Calculated properties

Ni3Sb2PBr (space group C2) / DFT-PBEsol / shortest distance from Br to its first shell of neighbours 2.346 Å / longest distance from Br to its first shell of neighbours 2.416 Å